DFT results

tetragonal HfO<sub>2</sub> (P42/nmc) (epitaxially strained to the (001) plane of the polar phase at -1% biaxial strain, in its own lowest-energy orientation) was studied in RPA@r2SCAN on r2SCAN+rVV10 geometries (remark: the same calculation in r2SCAN+rVV10 missed its lab check), where its relative energy (polar Pca2_1 film = 0) equals 75.0 meV per formula unit.
cerium-doped tetragonal-phase HfO<sub>2</sub> (P42/nmc), doping level 6.25% of cation sites (-2% biaxial strain relative to the polar phase's (111) plane, lowest-energy orientation for this phase, one Hf<sub>30</sub>Ce<sub>2</sub>O<sub>64</sub> SQS cell) was studied in r2SCAN (remark: the same calculation in r2SCAN+rVV10 missed its lab check; the tetragonal cell is distorted, and is tetragonal only on average), where its relative energy (polar Pca2_1 film = 0) equals 19.7 meV per formula unit.
antipolar orthorhombic (Pbca) HfO2 with Si on 6.25% of the cation sites (clamped to the polar phase's (001) plane at -1% biaxial strain, in its own lowest orientation, one quasi-random Hf30Si2O64 cell) was studied in r2SCAN (remark: not checked against measurements), where its relative energy (polar Pca2_1 film = 0) equals 17.8 meV per formula unit.
germanium-doped tetragonal-phase ZrO<sub>2</sub> (P42/nmc), doping level 6.25% of cation sites (-1% biaxial strain relative to the polar phase's (001) plane, lowest-energy orientation for this phase, one Zr<sub>30</sub>Ge<sub>2</sub>O<sub>64</sub> SQS cell) was studied in LDA (remark: the same calculation in r2SCAN+rVV10 missed its lab check), where its relative energy (polar Pca2_1 film = 0) equals -28.0 meV per formula unit.
Within LDA, polar orthorhombic (Pca21) HfO2 with Ba on 3.12% of the cation sites and compensating vacancies on 1.56% of the O sites (clamped to the polar phase's (001) plane at +2% biaxial strain, in its own lowest orientation, one quasi-random Hf31BaO63 cell) (remark: not checked against measurements) is found to have a relative energy (polar Pca2_1 film = 0) of -15.8 meV per formula unit.
polar o-Hf<sub>0.5</sub>Zr<sub>0.5</sub>O<sub>2</sub> with 3.12% of the cations replaced by Mg and 1.56% of the O sites left vacant as compensation (-1% biaxial strain relative to the polar phase's (111) plane, lowest-energy orientation for this phase, one Zr<sub>16</sub>Hf<sub>15</sub>MgO<sub>63</sub> SQS cell) was studied in PBEsol (remark: not checked against measurements), where its relative energy (polar Pca2_1 film = 0) equals 0.0 meV per formula unit.
Within r2SCAN+rVV10, antipolar orthorhombic (Pbca) ZrO2 with Sr on 3.12% of the cation sites and compensating vacancies on 1.56% of the O sites (clamped to the polar phase's (001) plane at 0% biaxial strain, in its own lowest orientation, one quasi-random Zr31SrO63 cell) (remark: not checked against measurements) is found to have a relative energy (polar Pca2_1 film = 0) of -12.0 meV per formula unit.
Within r2SCAN+rVV10, antipolar orthorhombic Pbca Hf<sub>0.5</sub>Zr<sub>0.5</sub>O<sub>2</sub> with a cerium cation fraction of 6.25% (0% biaxial strain relative to the polar phase's (001) plane, lowest-energy orientation for this phase, one Hf<sub>15</sub>Zr<sub>15</sub>Ce<sub>2</sub>O<sub>64</sub> SQS cell) (remark: not checked against measurements) is found to have a relative energy (polar Pca2_1 film = 0) of -11.3 meV per formula unit.
Within PBEsol, t-phase HfO<sub>2</sub> (P42/nmc) with 3.12% Ca (cation-site basis) and 1.56% compensating O vacancies (O-site basis) (-1% biaxial strain relative to the polar phase's (111) plane, lowest-energy orientation for this phase, one Hf<sub>31</sub>CaO<sub>63</sub> SQS cell) (remark: the same calculation in r2SCAN+rVV10 missed its lab check; the tetragonal cell is distorted, and is tetragonal only on average) is found to have a relative energy (polar Pca2_1 film = 0) of 41.2 meV per formula unit.
monoclinic HfO<sub>2</sub> (P21/c) alloyed with Ti at 6.25% of the metal sites (+1% biaxial strain relative to the polar phase's (111) plane, lowest-energy orientation for this phase, one Hf<sub>30</sub>Ti<sub>2</sub>O<sub>64</sub> SQS cell) was studied in PBEsol (remark: not checked against measurements; the monoclinic phase is strongly distorted), where its relative energy (polar Pca2_1 film = 0) equals 31.0 meV per formula unit.
monoclinic ZrO<sub>2</sub> (P21/c) alloyed with Y and Nb at 6.25% and 6.25% of the metal sites, respectively (-2% biaxial strain relative to the polar phase's (001) plane, lowest-energy orientation for this phase, one Zr<sub>28</sub>Y<sub>2</sub>Nb<sub>2</sub>O<sub>64</sub> SQS cell) was studied in HSE06 on r2SCAN+rVV10 geometries (remark: not checked against measurements), where its relative energy (polar Pca2_1 film = 0) equals -42.3 meV per formula unit.
Within HSE06 on r2SCAN+rVV10 geometries, non-polar orthorhombic (Pbcn) Hf0.5Zr0.5O2 (clamped to the polar phase's (001) plane at -2% biaxial strain, in its own lowest orientation, one quasi-random Hf16Zr16O64 cell) (remark: not checked against measurements) is found to have a relative energy (polar Pca2_1 film = 0) of -18.9 meV per formula unit.
Within r2SCAN+rVV10, t-phase ZrO<sub>2</sub> (P42/nmc) with 3.12% Ba (cation-site basis) and 1.56% compensating O vacancies (O-site basis) (-3% biaxial strain relative to the polar phase's (001) plane, lowest-energy orientation for this phase, one Zr<sub>31</sub>BaO<sub>63</sub> SQS cell) (remark: this method missed its lab check) is found to have a relative energy (polar Pca2_1 film = 0) of 6.3 meV per formula unit.
Within HSE06 on r2SCAN+rVV10 geometries, HfO<sub>2</sub> + 3.12 at.% Mg (cation basis), orthorhombic Pbca, antipolar, with 1.56% of O sites empty to balance the dopant charge (+3% biaxial strain relative to the polar phase's (111) plane, lowest-energy orientation for this phase, one Hf<sub>31</sub>MgO<sub>63</sub> SQS cell) (remark: not checked against measurements) is found to have a relative energy (polar Pca2_1 film = 0) of 7.4 meV per formula unit.
Within PBEsol, polar o-Hf<sub>0.5</sub>Zr<sub>0.5</sub>O<sub>2</sub> with 6.25% of the cations replaced by Y and 1.56% of the O sites left vacant as compensation (0% biaxial strain relative to the polar phase's (001) plane, lowest-energy orientation for this phase, one Hf<sub>15</sub>Zr<sub>15</sub>Y<sub>2</sub>O<sub>63</sub> SQS cell) (remark: not checked against measurements) is found to have a relative energy (polar Pca2_1 film = 0) of 0.0 meV per formula unit.
polar orthorhombic (Pca21) ZrO2 with Al on 6.25% of the cation sites and compensating vacancies on 1.56% of the O sites (clamped to the polar phase's (111) plane at 0% biaxial strain, in its own lowest orientation, one quasi-random Zr30Al2O63 cell) was studied in r2SCAN+rVV10 (remark: not checked against measurements), where its relative energy (polar Pca2_1 film = 0) equals 0.0 meV per formula unit.